First-principles data

When ZnIn2SnN4 (space group I-4) is calculated with r²SCAN, the volume per atom is 14.6 Å^3/atom. When tetragonal Cd$_{5}$OSe$_{4}$ (space group No. 119) is calculated with SevenNet-l3i5 (machine-learned potential), the volume per atom is 26.7 Å^3/atom. We ran r2SCAN+rVV10 on Z-phase TaCrN (space group No. 129) (-1.5% equibiaxial strain in (001)) and found that its volume per atom is 10.8 Å^3/atom. We ran r²SCAN on cubic Yb-Ni-Au compound YbNi$_{4}$Au (space group No. 216) (remark: doubtful) and found that its volume per atom is 13.4 Å^3/atom.